Simulation summary

formula & space group & system & functional & remark & O 1s core-level shift relative to the same site in the perfect crystal [eV] & O 1s core-level binding energy shift relative to the average over O sites in the perfect crystal [eV] \\
\hline
monoclinic HfO$_2$ & P2$_1$/c, no. 14 & $\mathrm{S_{O}}$–$\mathrm{V_{O}}$ pair, charge -2, on the O site with 3 Hf at 2.04 to 2.14 Å, atom: O with 4 Hf at 2.02 to 2.37 Å and 1 S at 2.54 Å, 2.5 Å from the defect & PBEsol ΔSCF on r²SCAN geometries & such values missed their lab check & -0.71 & -0.47 \\